hydroxylated monoclinic HfO₂ (1̄11) facet with 2.3 terminal OH and 2.3 μ-OH groups per nm², adsorbed product of the step W(CO)6 → W(CO)5* + CO, at a coverage of 0.76/nm² | r2SCAN on r2SCAN+rVV10 geometries (remark: the product may have lower forms) | shift of the vacuum level by the adsorbate (relative to the adsorbate-free surface) 0.45 eV
amorphous SiO2 with 4.1 OH per nm², adsorbed product of the step O-H* + O-SiI3* → (O)2SiI2* + HI (earlier: SiI4 binds at O-H and loses I as HI), coverage 0.69 per nm² | r2SCAN on r2SCAN+rVV10 geometries (remark: one small patch, and a learned potential made the glass; the surface is metastable, as it has a lower form; the product may have lower forms) | shift of the vacuum level by the adsorbate (relative to the adsorbate-free surface) 0.03 eV